First-principles data

DFT (r2SCAN) gives Na2SnI4 (space group Fmmm) a formation energy from the elements of -1.1 eV per atom.